We ran r²SCAN on Ni₂Pd₃Mg (P3̄m1) and found that its magnetic moment is 0.4 Bohr magnetons per atom.

We ran HSE on PdTa (P4/mmm) (remark: without LO-TO splitting) and found that its top zone-centre optical mode is 178 1/cm.